First-principles data

Crystal & Case & Method & Remark & Log10 of the defect's diffusivity in cm²/s (charge +2, at 100 °C) & Log10 of the defect's diffusivity in cm²/s (charge +2, at 200 °C) & Log10 of the defect's diffusivity in cm²/s (charge +2, at 300 °C) & Log10 of the defect's diffusivity in cm²/s (charge +2, at 400 °C) \\
\hline
oxygen vacancy (V_O) in a-InGaZnO4 & S6 (168-atom structural model) & DD-PBE0 + transition-state theory with r2SCAN prefactors & a learned potential made the glass; not checked against measurements & -20.1 & -16.0 & -13.5 & -11.8 \\